At the r2SCAN+rVV10 level, BeSbF5 [P4/n] shows an average volume per atom of 14.7 Å^3/atom.

According to r2SCAN meta-GGA, Nd₃CuAl₅ [No. 38] (spin polarisation off) has an average volume per atom of 22.5 Å^3/atom.